DFT (r2SCAN) predicts that cubic CuIn5S8 in F-43m, no. 216 has a density of 4.81 g/cm^3, an E_hull (compound itself excluded from the hull) of -7 meV/atom and a cohesive energy per atom of 3.55 eV/atom. In experiments on Cu0.5In2.5S4 (alloy, spinel, Fd-3m), the density is 4.85 g/cm³ (X-ray density).
r²SCAN+U, with a whole hole gives triclinic Ni5(SeO3)4Br2 in P-1, no. 2 (element: O, hole: whole) an O K-edge first inflection point (r2SCAN+U) of 531.8 eV, a r2SCAN+U first-peak energy in O K-edge XAS of 532.48 eV, a r²SCAN+U photoabsorption cross section σ at the first maximum of the oxygen K edge of 1.611 Mb and a photon energy of the strongest O 1s X-ray absorption peak from r²SCAN+U of 532.5 eV.
DFT (r2SCAN) gives tetragonal La2O2Te in I4/mmm, no. 139 a clamped-ion permittivity ε_∞ computed with the r2SCAN functional of 6.18.
strained cells' stresses (r²SCAN+rVV10) predicts that monoclinic AgZnGaSe3 in Cm, no. 8 has a longitudinal elastic modulus (AMSET input) of 91 GPa.
r²SCAN+rVV10 predicts that hexagonal Au4InSb3 in P-6m2, no. 187 has an intermediate-to-maximum principal plasma frequency ratio of 1, a solar absorption efficiency of a flat surface of 25 %, a visible light transmittance of a film 10 nm thick of 21 %, a localised surface plasmon Q factor (−ε_1/ε_2) for 633 nm light of 0.73, an optical reflectivity at a wavelength of 633 nm of 72 % and a variation of reflectance R with polarisation at 633 nm of 5 points.
ensemble Monte Carlo (on r²SCAN's valleys corrected by HSE06) gives tetragonal LiCu2TaSe4 in P-42m, no. 111 an electron drift velocity at 100 kV/cm of 0.50 10⁷ cm/s.
DFT (r2SCAN) predicts that cubic ScHf6N8 in Fm-3m, no. 225 has a room-temperature resistivity of 16.5 uOhm cm.
DFT (r2SCAN) predicts that trigonal HfZrN in P3m1, no. 156 has a spectral width of the hyperbolic region of 0.00 eV, a C* of 4, a perceptual lightness L* of 74, an a* (CIE 1976 L*a*b*) of 0.00, a CIELAB b* of 4 and a lowest plasma energy ħω_p over all polarisations of 3.83 eV.
DFT (r2SCAN) predicts that orthorhombic La2Ni2Rh in Cmce, no. 64 has a net magnetization of 0.00 μB per atom.
r²SCAN+U gives rhombohedral MgNiF6 in R-3, no. 148 an atomic volume of 11.0 Å3/atom.
r²SCAN+U gives ScVO3 in Ibca (temperature: 300) (remark: without scattering by spins) a lattice thermal conductivity along the most conductive direction at 300 K (BTE, r2SCAN+U) of 16.93 W/m·K, a directionally averaged isotopically pure lattice thermal conductivity κ_lat at 300 K from the Boltzmann transport equation with r²SCAN+U of 16.31 W/m·K, a lattice thermal conductivity along the a axis at 300 K from the Boltzmann transport equation with r2SCAN+U of 16.76 W/m·K, a κ_lat,b (300 K, BTE, r²SCAN+U) of 16.93 W/m·K and a c-axis lattice thermal conductivity at 300 K from the Boltzmann transport equation with r2SCAN+U of 15.22 W/m·K.
r²SCAN+rVV10 gives a (100)-oriented half-Heusler TiFeSb surface an electron work function of 3.37 eV.
r²SCAN+U predicts that rutile CrO2 has a calculated band-gap energy of 0.00 eV.
DFT (r2SCAN) predicts that orthorhombic LiSr3Ti5Ta3O21 in Cmc2_1, no. 36 has a net magnetization of 0.00 μB per atom.
derived from Berry phases for the Born charges (r²SCAN+U) predicts that rhombohedral MnNbCl6 in R-3, no. 148 has a largest principal component of the Born dynamical charge on niobium of 5.16 e.
r²SCAN+U with independent particles and r²SCAN+U's gap gives Ti2VO5 in C2/c a polarization anisotropy of the absorption onset of 0.13 eV, an independent-particle electronic dielectric constant of 10.30, an optical absorption coefficient α at 589 nm of 14.75 per μm and a theoretical maximum solar cell efficiency for a film 30 nm thick of 9.5 %.
HSE06 with spin-orbit coupling where it matters, over all directions gives rhombohedral MgNiBr4 in R-3m, no. 166 (remark: without spin-orbit coupling) an electron effective mass m* of 2.29 m_e.
r²SCAN+rVV10, for the best-conducting or the mean polarisation predicts that orthorhombic La4GeTe3 in Cmmm, no. 65 has a lowest plasmon energy for the most conductive or the average polarisation of 1.16 eV.
DFT (r2SCAN) predicts that Ca3Al4Si6 in P-3m1 has an atomic volume of 21.0 Å3/atom.
the Boltzmann equation for a metal (r²SCAN, scaled by Ziman's formula, with PBEsol's spin-orbit correction) predicts that tetragonal Pd8Sn2Ge in P4/mmm, no. 123 has a r2SCAN Ziman electron-phonon resistivity at 77 K, SOC-corrected where applicable of 3.86 uOhm cm.
strained cells' stresses (r²SCAN) predicts that Ba2ZnAs2 in Ibam has a longitudinal elastic modulus (AMSET input) of 70 GPa.
r²SCAN+rVV10 predicts that Sc5S7 in C2/m has a bulk modulus of 93 GPa.
DFT (r2SCAN) predicts that delta-Gd2Si2O7 in Pnma, no. 62 has a minimum optical vibrational frequency of 65 cm^-1.
r²SCAN+rVV10 gives the (010) surface of Cu2HgSiTe3S in Cm an E_surf of 0.57 J/m2.